Simulation summary

[AM05] KHg2AlS4 (I222), at 1.5 GPa: computed bandgap energy = 1.40 eV
[HSE06] Pb₄SnSe₂Te₃ (R3m), -4.5% (0001) biaxial strain: computed bandgap energy = 0.00 eV
[LDA] iron thiogallate (P3̄m1): computed bandgap energy = 0.64 eV
[PBEsol] Zr₄Ge₂CN (P3̄m1): computed bandgap energy = 0.00 eV
[HSE06] silver plumbite (C2/c): computed bandgap energy = 2.06 eV
[HSE06] Rb₃LuCl₆ (R3̄) (remark: doubtful: two programs disagree under PBEsol): computed bandgap energy = 6.41 eV
[HSE06] Ga₇Al (P6̄m2): computed bandgap energy = 0.00 eV
[HSE12] ZnScGaSe₃Te (P1): computed bandgap energy = 2.79 eV
[rev-vdW-DF2] Mo₂RhCo (Pmmm), +3.6% strain along the [001] axis, no transverse cell relaxation: computed bandgap energy = 0.00 eV
[TPSSh] SrGeSSe (P4/mmm): computed bandgap energy = 1.15 eV
[HSE06] LaTe2 (C2/m): computed bandgap energy = 1.00 eV
[mBJ] Rb2CdF2I2 (I4/mmm), -1.5% biaxial strain in the (001) plane, other dimensions held: computed bandgap energy = 4.16 eV
[HISS] CuAgCdSiS₂Te₂ (C2): computed bandgap energy = 1.43 eV
[PBEsol] NiRhF₆ (R3̄), -2.4% (0001) biaxial strain: computed bandgap energy = 0.00 eV
[PBEsol] Cu₂CdPbO₂Te₂ (Fmm2), pressure: 2 GPa: computed bandgap energy = 0.00 eV
[rev-vdW-DF2] La₆AsP₃Se₂ (C2), +0.8% (100) biaxial strain: computed bandgap energy = 0.00 eV